Calculated properties

We ran DFT-r2SCAN on orthorhombic VZn2N3 (Cmc21, No. 36) (absolute temperature 300 K) and found that its lattice thermal conductivity is 28 W m-1 K-1, its isotopically pure lattice thermal conductivity is 29 W m-1 K-1, its κ_lat (grain size 100 nm) is 9.2 W m-1 K-1, its lattice thermal diffusivity is 10 mm²/s, its CV is 2.67 MJ/(m³ K) and its anharmonic phonon linewidth as a percentage of phonon frequency (weighted by heat capacity) is 1.3.